Crystal; Symmetry; Case; Functional; Remark; Result
CaCu2O3; Pmmn; Mg_Cu, 1/16 substitution; r²SCAN; -; N(E) within ~0.4 eV of EF 0.287 states/eV per atom
MgY2Sc; P4mm; (110) surface plane, 9.9 Å slab; HISS; -; E_vac − EF 3.10 eV
PdPt3Te7Se; P1; -; MACE-MPA-0 (machine-learned potential); -; bulk modulus 71 GPa
ordered Sn0.6Si0.4; Cm; neutral V_Si (site 2 of 4), 30-atom supercell, Si-rich conditions; HSE; doubtful: it includes the strain energy of another functional's geometry; E_f 2.16 eV